DFT results

## Cs2Rb2OAt2 (space group I4/mmm, #139), (1 0 0) face, 8.5 Å thick
r2SCAN meta-GGA results
computed lowest direct bandgap: 0.978 eV

## NaSO2 (space group P2/c, #13)
HSE06 hybrid DFT results
computed lowest direct bandgap: 3.539 eV

## Ca2CdSb2 (space group Pnma, #62), (0 1 0) face, 6.9 Å thick
HISS+SOC results
computed lowest direct bandgap: 0.763 eV

## KNaPH (space group P3m1, #156), (11-20) face, 7.4 Å thick
HISS results
computed lowest direct bandgap: 1.395 eV